Simulation summary

## Mg₂Bi₃As [No. 5], constrained to the Mg₂Sb₃As lattice
HSE06 hybrid DFT results
theoretical direct gap Eg,dir: 0.665 eV